hybrid DFT (HSE06) gives the W<sub>i</sub> defect in ordered Mg<sub>0.75</sub>Cd<sub>0.25</sub>Te (P-43m) (alloy with an ordered atomic arrangement) a nearest-neighbour W–Te distance, charge state +3 of 2.94 Å, a nearest-neighbour W–Cd distance, charge state +2 of 2.91 Å, a nearest-neighbour W–Cd distance, charge state +1 of 2.87 Å and a nearest-neighbour W–Cd distance, charge state 0 of 2.69 Å.